diamond cubic Si, In_Si–Feᵢ complex, charge +1, spin 2, about Cs symmetry, nucleus: Si with 4 Si at 2.34 to 2.35 Å, 4.83 Å from the atom with the most spin / r²SCAN on HSE06 geometries / atomic spin population (Voronoi partitioning): 0.025 electrons
4H-SiC, B_C–Hᵢ complex, 4H polytype, charge -1, spin 1/2, on the quasi-cubic site of C, about Cs symmetry, nucleus: Si with 1 H at 1.70 Å, 3 C at 1.87 to 1.89 Å and 1 B at 1.99 Å, 1.7 Å from the atom with the most spin / PBEsol on HSE06 geometries (remark: this charge is never the stable one) / atomic spin population (Voronoi partitioning): 0.041 electrons
β-Si₃N₄, Si_N–V_N complex, charge +1, spin 1/2, on the N site with 3 Si at a mean 1.73 Å and the N site with 3 Si at a mean 1.74 Å, about C1 symmetry, nucleus: Si with 2 N at 1.79 to 1.82 Å and 1 Si at 2.22 Å, 2.62 Å from the atom with the most spin / PBEsol on HSE06 geometries / atomic spin population (Voronoi partitioning): 0.169 electrons